DFT results

According to LDA on r²SCAN+rVV10 geometries, a free-standing (112) film of 8 cation layers cut from tetragonal (P42/nmc) Hf0.5Zr0.5O2 (indexed on a 3.6 × 3.6 × 5.2 Å cell, Hf and Zr in alternate planes, with 5 H2O taken up on each face per 37 Å² cell) (remark: not checked against measurements; it may have no barrier to the lower form; only metastable) has an energy relative to the bulk monoclinic (P21/c) phase and free H2O at 0 K of -328.9 meV per cation.